DFT results

Crystal & Symmetry & Method & Enthalpy of formation [eV atom⁻¹] \\
\hline
IrRuZrSc & F-43m & revTPSS & -0.81 \\